Computed values

| compound | space group | theory | remark | mixing energy relative to Ca3SiO and Ca3CO in the Pm-3m structure [meV atom⁻¹] |
|---|---|---|---|---|
| Ca6SiCO2 | No. 225 | PBEsol | doubtful: it includes the strain energy of another functional's geometry | 15.19 |